- ScGa2PO7 (space group Cm), +1.5% uniaxial strain along [010], other dimensions held: DFT (LDA) (remark: doubtful) directional harmonic mean hole mass ⟨1/mh*⟩⁻¹ 4.342 mₑ
- monoclinic In3PAsN (space group #6): PW91 heat of formation -0.1 eV atom⁻¹